At the GFN1-xTB (tight binding) level, Ga2InP3 in P3m1 (under biaxial strain of +1.5% in the (0001) plane, other dimensions fixed) shows an energy relative to the unstrained structure of 5.266 meV atom⁻¹ and an average in-plane normal stress (+ tensile, − compressive) of 2.317 GPa.
At the DFT (r2SCAN) level, ScGa2In3N6 in C2/m (+3% uniaxial strain along [001], other dimensions held) shows an energy relative to the unstrained structure of 11.66 meV atom⁻¹ and an axial stress under uniaxial loading (tensile positive) of 10.88 GPa.